Q: What does DFT (r2SCAN) give for a neutral S antisite on the Se site (site 2 of 2) in La₄IrSe₂S (space group #10) (32-atom cell)?
A: The average nearest-neighbor outward relaxation at the defect site is -0.054 Å and the maximum change in position of a host atom is 0.070 Å.